Within r²SCAN, PbYb2 [P6_3/mmc] (remark: metallic, and in good metals electrons carry most of the heat) is found to have a B/G ratio of 1.59, a longitudinal acoustic velocity of 2.68 km/s, a transverse elastic wave velocity vt of 1.57 km/s, an average speed of sound of 1.74 km/s, a Debye temperature of 168 K and a minimum lattice thermal conductivity κ_min of 0.34 W/m·K.
Within r²SCAN, HgGeF6 [R-3] is found to have a zz component of the Ge electric-field-gradient tensor in its principal axis system of -0.35 ×10²¹ V/m², a (Vxx − Vyy)/Vzz at the Ge site of 0.00, a magnitude of the Ge quadrupole coupling constant of 1.66 MHz, a highest-frequency Ge NQR line of 0.277 MHz, a zz component of the F electric-field-gradient tensor in its principal axis system of 15.0 ×10²¹ V/m² and a (Vxx − Vyy)/Vzz at the F site of 0.31.
Within r²SCAN, CoYBC [P4/nmm] is found to have a Drude plasma energy ħΩ_p of 3.40 eV, a Fermi velocity vF (rms) of 3.12 ×10⁵ m/s, a ρλ of 15.3 ×10⁻¹⁶ Ω m², a plasma frequency along the direction where it is lowest of 1.60 eV, a maximum plasma energy ħω_p of 4.01 eV and a figure of merit ρλ along the optimal transport axis of 11.2 ×10⁻¹⁶ Ω m².
In2KRbBr4 [P2/m] was studied in r2SCAN+rVV10 shifted to the HSE06 gap, where its direct-transition absorption onset at α = 1 × 10⁴ cm⁻¹ equals 3.61 eV, its computed energy difference ΔE (absorption onset minus band gap) equals 0.34 eV, its direct-transition absorption onset at α = 10 × 10⁴ cm⁻¹ equals 4.09 eV, its direct contribution to the absorption coefficient at 589 nm equals 0.00 per μm and its η_max of an ideal 0.5 μm thick solar cell (direct transitions only) equals 1.2 %.
Within HSE06, Rb3Tb3TeS8 [R-3m] (remark: 4f levels left out) is found to have a computed minimum direct band gap of 2.64 eV, a computed band gap in the presence of spin-orbit coupling of 2.43 eV and a computed min. direct gap (incl. SOC) of 2.57 eV.
Within r2SCAN+rVV10, Sn2Cs3I2Br5 [I4/mmm] is found to have a Cs 5p orbital occupancy per atom of 6.0, a centre of gravity of the occupied Cs 5p states with respect to the top of the valence band of -8.99 eV, a Sn 5s orbital occupancy per atom of 1.9, a centre of gravity of the occupied Sn 5s states with respect to the top of the valence band of -6.12 eV, a Sn 5p orbital occupancy per atom of 1.6 and an I 5p orbital occupancy per atom of 5.6.
Within r²SCAN, GaTi2ScC [P4/mmm] is found to have a magnitude of the Ti quadrupole coupling constant of 84.4 MHz, a highest-frequency Ti NQR line of 18.0 MHz, a zz component of the Ga electric-field-gradient tensor in its principal axis system of 1.45 ×10²¹ V/m², a (Vxx − Vyy)/Vzz at the Ga site of 0.00, a magnitude of the Ga quadrupole coupling constant of 6.01 MHz and a highest-frequency Ga NQR line of 3.01 MHz.
CsCrP2O7 [P21/c] was studied in HSE06, where its max. abs. magnetic moment per Cr atom (within atomic spheres) equals 2.45 μB.
AlSiSe3 [P-31m] was studied in r2SCAN+rVV10, where its dE_g/dP equals -30.7 meV/GPa, its computed change in band gap per unit volumetric strain equals 0.82 eV and its bulk modulus under hydrostatic loading equals 26.8 GPa.
C6H9N5O4 [P-1] was studied in r2SCAN+rVV10, where its mh* (∥ a) equals 1.4 m_0.
Within r²SCAN, IrCo2Mo [Amm2] is found to have a modulus of rigidity of 140 GPa, a Young's modulus (Y) of 356 GPa, a Poisson ratio of 0.27, a density of 13.3 g/cm³, a bulk modulus under hydrostatic loading of 261 GPa and an AU of 0.13.
ErRbP2Se7 [C2] was studied in r2SCAN+rVV10 (remark: 4f levels left out), where its formation energy relative to the convex hull equals 7 meV atom⁻¹ and its density equals 4.36 g/cm³.
Within r2SCAN+rVV10, CsO8 [Immm] is found to have a V/N of 15 Å3/atom.
EuLi2GeSe2S2 [C2] was studied in r2SCAN shifted to the HSE06 gap, where its n(0) equals 2.25, its high-frequency relative permittivity equals 5.08, its refractive index at 589 nm equals 2.50, its long-wavelength refractive-index anisotropy equals 0.044, its birefringence at 589 nm equals 0.052 and its direct-transition absorption onset at α = 1 × 10⁴ cm⁻¹ equals 2.06 eV.
Ti3MgLa2Ra2O12 [R-3m] was studied in r2SCAN + spin-orbit coupling, where its spin splitting of the valence band equals 0.00 meV, its valence-band spin-splitting constant equals 0.00 eV Å, its conduction-band spin splitting equals 0.00 meV and its spin-splitting strength α in the conduction band equals 0.00 eV Å.
InCoZr [Pmma] was studied in r²SCAN, where its heat of formation equals -0.3 eV atom⁻¹.